Within HSE12s, a (100)-oriented surface of CsCu$_{2}$Cl$_{2}$I (P2$_{1}$/m, monoclinic) (21.2 Å thick film) (remark: doubtful: it includes the strain energy of another functional's geometry) is found to have a surface formation energy of 0.11 J m⁻².